DFT results

[r²SCAN+U] La2CuTiO6 [P21/c]: atomic volume = 12.3 Å³ per atom